Simulation summary

Calculations on the triclinic ScAu8Ga2 (100) surface (space group P-1) (film 9.9 angstroms in thickness) with HSE06 yield a theoretical E_gap of 0.00 eV.